DFT results

[PBEsol] B33 HfNi, at the r2SCAN equilibrium geometry, lattice constants ordered a < c < b: ballistic-limit conductance per cross-sectional area, current crossing the (001) plane = 0.450 ×10¹⁵ S/m², ballistic-limit conductance per cross-sectional area, current crossing the (100) plane = 0.569 ×10¹⁵ S/m², ballistic-limit conductance per cross-sectional area, current crossing the (010) plane = 0.541 ×10¹⁵ S/m², ballistic-limit conductance per cross-sectional area, current crossing the (110) plane = 0.571 ×10¹⁵ S/m², ballistic-limit conductance per cross-sectional area, current crossing the (101) plane = 0.569 ×10¹⁵ S/m², ballistic-limit conductance per cross-sectional area, current crossing the (011) plane = 0.468 ×10¹⁵ S/m²
[PBEsol] hafnium rhodium silicide HfRhSi in Pnma, no. 62, DFT-r2SCAN optimised structure, b0 < a0 < c0: ballistic-limit conductance per cross-sectional area, current crossing the (001) plane = 0.487 ×10¹⁵ S/m², ballistic-limit conductance per cross-sectional area, current crossing the (100) plane = 0.388 ×10¹⁵ S/m², ballistic-limit conductance per cross-sectional area, current crossing the (010) plane = 0.470 ×10¹⁵ S/m², ballistic-limit conductance per cross-sectional area, current crossing the (110) plane = 0.445 ×10¹⁵ S/m², ballistic-limit conductance per cross-sectional area, current crossing the (101) plane = 0.453 ×10¹⁵ S/m², ballistic-limit conductance per cross-sectional area, current crossing the (011) plane = 0.491 ×10¹⁵ S/m²
[r²SCAN + spin-orbit coupling] lutetium palladium silicide LuPd₂Si₂ in I4/mmm, no. 139 (remark: not checked against measurements): ballistic-limit conductance per cross-sectional area, current crossing the (001) plane = 0.830 ×10¹⁵ S/m², ballistic-limit conductance per cross-sectional area, current crossing the (100) plane = 0.576 ×10¹⁵ S/m², ballistic-limit conductance per cross-sectional area, current crossing the (110) plane = 0.554 ×10¹⁵ S/m², ballistic-limit conductance per cross-sectional area, current crossing the (101) plane = 0.631 ×10¹⁵ S/m², ballistic-limit conductance per cross-sectional area, current crossing the (111) plane = 0.577 ×10¹⁵ S/m², average Sharvin conductance per unit area over all plane orientations = 0.674 ×10¹⁵ S/m²
[HSE06] Zr-Al compound Zr₃Al in Pm3̄m, no. 221, crystal structure from r2SCAN: ballistic-limit conductance per cross-sectional area, current crossing the (001) plane = 0.515 ×10¹⁵ S/m², ballistic-limit conductance per cross-sectional area, current crossing the (110) plane = 0.513 ×10¹⁵ S/m², ballistic-limit conductance per cross-sectional area, current crossing the (111) plane = 0.497 ×10¹⁵ S/m²
[HSE06] CaNi2Si2 in I4/mmm, r2SCAN structure: ballistic-limit conductance per cross-sectional area, current crossing the (001) plane = 0.675 ×10¹⁵ S/m², ballistic-limit conductance per cross-sectional area, current crossing the (100) plane = 0.830 ×10¹⁵ S/m², ballistic-limit conductance per cross-sectional area, current crossing the (110) plane = 0.795 ×10¹⁵ S/m², ballistic-limit conductance per cross-sectional area, current crossing the (101) plane = 0.832 ×10¹⁵ S/m², ballistic-limit conductance per cross-sectional area, current crossing the (111) plane = 0.806 ×10¹⁵ S/m²
[r²SCAN + spin-orbit coupling] thallium palladium selenide Tl₂PdSe₂ in Pbam, no. 55, r2SCAN cell and atomic positions, with b > a > c (remark: without dispersion, so weakly bound layers or chains may lie too far apart; its Fermi surface is small, so slight doping could change this greatly; it has a gap, or nearly one, in some functional, so may be no metal): ballistic-limit conductance per cross-sectional area, current crossing the (001) plane = 0.0204 ×10¹⁵ S/m², ballistic-limit conductance per cross-sectional area, current crossing the (100) plane = 0.0158 ×10¹⁵ S/m², ballistic-limit conductance per cross-sectional area, current crossing the (010) plane = 0.0241 ×10¹⁵ S/m², ballistic-limit conductance per cross-sectional area, current crossing the (110) plane = 0.0188 ×10¹⁵ S/m², ballistic-limit conductance per cross-sectional area, current crossing the (101) plane = 0.0195 ×10¹⁵ S/m², ballistic-limit conductance per cross-sectional area, current crossing the (011) plane = 0.0211 ×10¹⁵ S/m²
[PBEsol] gold thallium antimonide AuTlSb in Pna2₁, no. 33, r2SCAN cell and atomic positions, with b > a > c (remark: without dispersion, so weakly bound layers or chains may lie too far apart): ballistic-limit conductance per cross-sectional area, current crossing the (001) plane = 0.110 ×10¹⁵ S/m², ballistic-limit conductance per cross-sectional area, current crossing the (100) plane = 0.0973 ×10¹⁵ S/m², ballistic-limit conductance per cross-sectional area, current crossing the (010) plane = 0.170 ×10¹⁵ S/m², ballistic-limit conductance per cross-sectional area, current crossing the (110) plane = 0.118 ×10¹⁵ S/m², ballistic-limit conductance per cross-sectional area, current crossing the (101) plane = 0.113 ×10¹⁵ S/m², ballistic-limit conductance per cross-sectional area, current crossing the (011) plane = 0.128 ×10¹⁵ S/m²
[LAK] Y-Pt-Sn compound YPt₂Sn in P6₃/mmc, no. 194, crystal structure from r2SCAN: ballistic-limit conductance per cross-sectional area, current crossing the (0001) plane = 0.333 ×10¹⁵ S/m², ballistic-limit conductance per cross-sectional area, current crossing the (101̄0) plane = 0.569 ×10¹⁵ S/m², ballistic-limit conductance per cross-sectional area, current crossing the (112̄0) plane = 0.556 ×10¹⁵ S/m², ballistic-limit conductance per cross-sectional area, current crossing the (101̄1) plane = 0.542 ×10¹⁵ S/m²
[r²SCAN + spin-orbit coupling] Lu-Ni-Sn compound LuNiSn in Pnma, no. 62, DFT-r2SCAN optimised structure, b0 < a0 < c0: ballistic-limit conductance per cross-sectional area, current crossing the (001) plane = 0.338 ×10¹⁵ S/m², ballistic-limit conductance per cross-sectional area, current crossing the (100) plane = 0.402 ×10¹⁵ S/m², ballistic-limit conductance per cross-sectional area, current crossing the (010) plane = 0.542 ×10¹⁵ S/m², ballistic-limit conductance per cross-sectional area, current crossing the (110) plane = 0.501 ×10¹⁵ S/m², ballistic-limit conductance per cross-sectional area, current crossing the (101) plane = 0.380 ×10¹⁵ S/m², ballistic-limit conductance per cross-sectional area, current crossing the (011) plane = 0.505 ×10¹⁵ S/m²
[r²SCAN + spin-orbit coupling] lanthanum palladium silicide La₃Pd₅Si in Imma, no. 74, at the r2SCAN equilibrium geometry, lattice constants ordered a < c < b: ballistic-limit conductance per cross-sectional area, current crossing the (111) plane = 0.246 ×10¹⁵ S/m²
[r²SCAN + spin-orbit coupling] tungsten telluride WTe₂ in Pmn2₁, no. 31, relaxed using the r2SCAN functional, a the shortest axis and c the longest (remark: without dispersion, so weakly bound layers or chains may lie too far apart; its Fermi surface is small, so slight doping could change this greatly): ballistic-limit conductance per cross-sectional area, current crossing the (001) plane = 0.00951 ×10¹⁵ S/m², ballistic-limit conductance per cross-sectional area, current crossing the (100) plane = 0.0270 ×10¹⁵ S/m², ballistic-limit conductance per cross-sectional area, current crossing the (010) plane = 0.0312 ×10¹⁵ S/m², ballistic-limit conductance per cross-sectional area, current crossing the (110) plane = 0.0283 ×10¹⁵ S/m², ballistic-limit conductance per cross-sectional area, current crossing the (101) plane = 0.0264 ×10¹⁵ S/m², ballistic-limit conductance per cross-sectional area, current crossing the (011) plane = 0.0290 ×10¹⁵ S/m²
[r²SCAN + spin-orbit coupling] Hf2Si in I4/mcm, r2SCAN structure: ballistic-limit conductance per cross-sectional area, current crossing the (001) plane = 0.491 ×10¹⁵ S/m², ballistic-limit conductance per cross-sectional area, current crossing the (100) plane = 0.269 ×10¹⁵ S/m², ballistic-limit conductance per cross-sectional area, current crossing the (110) plane = 0.265 ×10¹⁵ S/m², ballistic-limit conductance per cross-sectional area, current crossing the (101) plane = 0.434 ×10¹⁵ S/m², ballistic-limit conductance per cross-sectional area, current crossing the (111) plane = 0.397 ×10¹⁵ S/m²
[HSE06] L12 ZrPt3 in Pm-3m, r2SCAN structure: ballistic-limit conductance per cross-sectional area, current crossing the (001) plane = 0.0905 ×10¹⁵ S/m², ballistic-limit conductance per cross-sectional area, current crossing the (110) plane = 0.101 ×10¹⁵ S/m², ballistic-limit conductance per cross-sectional area, current crossing the (111) plane = 0.105 ×10¹⁵ S/m²
[PBEsol] yttrium boride YB₁₂ in Fm3̄m, no. 225, crystal structure from r2SCAN: ballistic-limit conductance per cross-sectional area, current crossing the (001) plane = 0.357 ×10¹⁵ S/m², ballistic-limit conductance per cross-sectional area, current crossing the (110) plane = 0.408 ×10¹⁵ S/m², ballistic-limit conductance per cross-sectional area, current crossing the (111) plane = 0.419 ×10¹⁵ S/m²
[r2SCAN] potassium copper sulfide KCu₄S₃ in P4/mmm, no. 123, crystal structure from r2SCAN: ballistic-limit conductance per cross-sectional area, current crossing the (001) plane = 0.102 ×10¹⁵ S/m², ballistic-limit conductance per cross-sectional area, current crossing the (100) plane = 0.313 ×10¹⁵ S/m², ballistic-limit conductance per cross-sectional area, current crossing the (110) plane = 0.290 ×10¹⁵ S/m², ballistic-limit conductance per cross-sectional area, current crossing the (101) plane = 0.298 ×10¹⁵ S/m², ballistic-limit conductance per cross-sectional area, current crossing the (111) plane = 0.283 ×10¹⁵ S/m²
[r2SCAN] Na-Tl compound NaTl in P6₃/mmc, no. 194, crystal structure from r2SCAN: ballistic-limit conductance per cross-sectional area, current crossing the (0001) plane = 0.0485 ×10¹⁵ S/m², ballistic-limit conductance per cross-sectional area, current crossing the (101̄0) plane = 0.151 ×10¹⁵ S/m², ballistic-limit conductance per cross-sectional area, current crossing the (112̄0) plane = 0.157 ×10¹⁵ S/m², ballistic-limit conductance per cross-sectional area, current crossing the (101̄1) plane = 0.141 ×10¹⁵ S/m²
[PBEsol] strontium ruthenium antimonide SrRu₄Sb₁₂ in Im3̄, no. 204, crystal structure from r2SCAN: ballistic-limit conductance per cross-sectional area, current crossing the (001) plane = 0.145 ×10¹⁵ S/m², ballistic-limit conductance per cross-sectional area, current crossing the (110) plane = 0.151 ×10¹⁵ S/m², ballistic-limit conductance per cross-sectional area, current crossing the (111) plane = 0.154 ×10¹⁵ S/m²
[r²SCAN + spin-orbit coupling] tungsten germanide WGe₂ in Pnma, no. 62, DFT-r2SCAN optimised structure, b0 < a0 < c0: ballistic-limit conductance per cross-sectional area, current crossing the (001) plane = 0.0838 ×10¹⁵ S/m², ballistic-limit conductance per cross-sectional area, current crossing the (100) plane = 0.0712 ×10¹⁵ S/m², ballistic-limit conductance per cross-sectional area, current crossing the (010) plane = 0.100 ×10¹⁵ S/m², ballistic-limit conductance per cross-sectional area, current crossing the (110) plane = 0.0958 ×10¹⁵ S/m², ballistic-limit conductance per cross-sectional area, current crossing the (101) plane = 0.0826 ×10¹⁵ S/m², ballistic-limit conductance per cross-sectional area, current crossing the (011) plane = 0.100 ×10¹⁵ S/m²
[HSE06] SrZn5 in Pnma, r2SCAN structure, axes b < c < a: ballistic-limit conductance per cross-sectional area, current crossing the (111) plane = 0.387 ×10¹⁵ S/m²
[r²SCAN + spin-orbit coupling] La-Rh-In compound LaRhIn₂ in Cmcm, no. 63, at the r2SCAN equilibrium geometry, lattice constants ordered a < c < b: ballistic-limit conductance per cross-sectional area, current crossing the (001) plane = 0.391 ×10¹⁵ S/m², ballistic-limit conductance per cross-sectional area, current crossing the (100) plane = 0.341 ×10¹⁵ S/m², ballistic-limit conductance per cross-sectional area, current crossing the (010) plane = 0.341 ×10¹⁵ S/m², ballistic-limit conductance per cross-sectional area, current crossing the (110) plane = 0.353 ×10¹⁵ S/m², ballistic-limit conductance per cross-sectional area, current crossing the (101) plane = 0.360 ×10¹⁵ S/m², ballistic-limit conductance per cross-sectional area, current crossing the (011) plane = 0.391 ×10¹⁵ S/m²
[r²SCAN + spin-orbit coupling] yttrium copper silicide YCu₂Si₂ in I4/mmm, no. 139, crystal structure from r2SCAN: ballistic-limit conductance per cross-sectional area, current crossing the (001) plane = 0.482 ×10¹⁵ S/m², ballistic-limit conductance per cross-sectional area, current crossing the (100) plane = 0.459 ×10¹⁵ S/m², ballistic-limit conductance per cross-sectional area, current crossing the (110) plane = 0.433 ×10¹⁵ S/m², ballistic-limit conductance per cross-sectional area, current crossing the (101) plane = 0.466 ×10¹⁵ S/m², ballistic-limit conductance per cross-sectional area, current crossing the (111) plane = 0.440 ×10¹⁵ S/m²
[r2SCAN] Li2AgSn in Fm-3m, r2SCAN structure (remark: the lattice has imaginary phonons at 295 K in one or more functionals): ballistic-limit conductance per cross-sectional area, current crossing the (001) plane = 0.687 ×10¹⁵ S/m², ballistic-limit conductance per cross-sectional area, current crossing the (110) plane = 0.721 ×10¹⁵ S/m², ballistic-limit conductance per cross-sectional area, current crossing the (111) plane = 0.733 ×10¹⁵ S/m²
[r2SCAN] SrRu2Ge2 in I4/mmm, r2SCAN structure: ballistic-limit conductance per cross-sectional area, current crossing the (001) plane = 0.237 ×10¹⁵ S/m², ballistic-limit conductance per cross-sectional area, current crossing the (100) plane = 0.283 ×10¹⁵ S/m², ballistic-limit conductance per cross-sectional area, current crossing the (110) plane = 0.289 ×10¹⁵ S/m², ballistic-limit conductance per cross-sectional area, current crossing the (101) plane = 0.293 ×10¹⁵ S/m², ballistic-limit conductance per cross-sectional area, current crossing the (111) plane = 0.293 ×10¹⁵ S/m²
[r²SCAN + spin-orbit coupling] HfBi2 in Pnnm, r2SCAN structure, axes c < a < b (remark: without dispersion, so weakly bound layers or chains may lie too far apart): ballistic-limit conductance per cross-sectional area, current crossing the (111) plane = 0.0923 ×10¹⁵ S/m²